Computed values

[PBEsol] Sr2Ag3GaSn4 (space group P-4m2) (remark: doubtful): near-Fermi-level density of states (DOS, window half-width ≈ 0.4 eV) = 0.284 states/eV per atom
[PBEsol] NiZrGeAs (space group P4/nmm), Pt substituting for Ni, 1 in 8 (remark: doubtful: two programs disagree under PBEsol): M_tot per cell = 1.253 μB
[PET-OMAD-S (machine-learned potential)] Bi3AsTe3 (space group P21/m): enthalpy of formation = -0.1 eV atom⁻¹
[PBEsol] Ca2SnO4 (100) (space group Pbam), 5.7 Å thick layer: surface energy = 1.6 J/m2
[PBEsol] PdPtIn2 (space group P4/mmm): near-Fermi-level density of states (DOS, window half-width ≈ 0.4 eV) = 0.350 states/eV per atom, Voigt–Reuss–Hill shear modulus = 29.39 GPa, Hill-averaged Young's modulus = 82.76 GPa, formation energy referenced to the Pm-3m phases of PdIn and PtIn = -6.417 meV atom⁻¹, Hill-averaged Poisson ratio = 0.408, isotropic aggregate VP = 3.844 km/s
[HSE06] Sr2CaAu2 (space group P4/mbm), neutral antisite Sr on the Ca sublattice, 40-atom host supercell: near-Fermi-level density of states (DOS, window half-width ≈ 0.4 eV) = 0.495 states/eV per atom
[HSEsol] TaWS2Se2, 2D form (remark: doubtful): electron work function = 6.0 eV
[r2SCAN+rVV10] double perovskite Ca2FeOsO6 (space group P21/c) (remark: doubtful: the moment doesn't fit the electron count, so bands are partly filled on this k-mesh): largest local magnetic moment (spin contribution) = 4.024 μB
[r2SCAN] In5BN3P3 (space group P3m1), Mg-for-In substitution (site 4 of 5), 5% Mg doping: unit cell dimension a = 3.660 Å, lattice parameter c = 18.57 Å, average bond length at the dopant site (4 nearest neighbors) = 2.151 Å, volume change per atom = -0.997 %
[HSE06] V3GaC2 (space group P63/mmc), Ge substituting for Ga, 1 in 8 (remark: doubtful: it includes the strain energy of another functional's geometry): substitutional energy = 0.3 eV
[LDA] MgZr6Bi2 (space group P-62m), (10-10) surface, 20.2 Å film: electron work function = 3.3 eV
[AM05] GaAl3B2As6 (space group P3m1), C-for-As substitution (site 6 of 6), 1/18 substitution (remark: doubtful: it includes the strain energy of another functional's geometry): substitutional energy = 1.3 eV